When CsLiY2O4 in Cmcm is calculated with DFT (r2SCAN), the a-axis electron effective mass is 0.37 m0, the electron m* (∥ b) is 1.0 m0 and the electron effective mass along c is 1.4 m0.

We ran r2SCAN+U on BaMn2(P2O7)2 in P-1 and found that its conduction-band effective mass at 17° from [1−10] is 1.0 m0 and its conduction-band effective mass at 18° from [110] is 2.3 m0.

When Na2InVF6 in P1 is calculated with r2SCAN+U, the conduction-band effective mass at 25° from [1−1−1] is 46 m0.

When Na6Sn2Se7 in C2/c is calculated with r2SCAN+rVV10, the conduction-band effective mass at 3° from [101] is 0.38 m0 and the effective mass of electrons in the plane perpendicular to that direction is 0.30 m0.